DFT results

r²SCAN ΔSCF gives amorphous InGaZnO4 (defect-free, quenched sample 1) (remark: such values missed their lab check; a learned potential made the glass) a change in the site-averaged binding-energy spacing ΔEB(O 1s − In 3d) on going from crystalline In2O3 to the sample of 0.11 eV, a Δ(ΔBE) vs. crystalline β-Ga2O3 (mean O 1s BE minus mean Ga 2p BE) of -0.29 eV and a change in the site-averaged binding-energy spacing ΔEB(O 1s − Zn 2p) on going from crystalline ZnO to the sample of -0.28 eV.